[r²SCAN on r²SCAN+rVV10 geometries] unsupported 6-cation-layer HfO2 (101) slab cleaved from the tetragonal P42/nmc phase, indexed on a 3.6 × 3.6 × 5.2 Å cell, bare, doped with 1 Al for Hf and 1 F for O per 45 Å² cell, dopants in the middle layers (remark: not checked against measurements; the doped film is only metastable): solution energy (taking up corundum and HF and giving off monoclinic HfO2 and H2O) = 0.045 eV per Al, abs. change in face-to-face E_vac offset (doped vs. undoped) = 0.18 eV